Simulation summary

At the r²SCAN level, the asymmetric 43.2° grain boundary (5 -8 4)/(-10 -2 1) (Σ35) in CsCl-type NiAl (remark: may depend on the cell's size) shows a largest-hole radius (distance to nearest atomic nucleus) of 2.09 Å.
At the r²SCAN level, the Σ21 (111) twist grain boundary in fcc Cu shows a largest interstitial site radius, taken to the nearest atomic centre rather than the atom's surface of 1.79 Å.
According to r²SCAN, the (30-35) twin grain boundary in WC-structure TaN (remark: a lower structure may exist) has a largest interstitial site radius, taken to the nearest atomic centre rather than the atom's surface of 2.17 Å.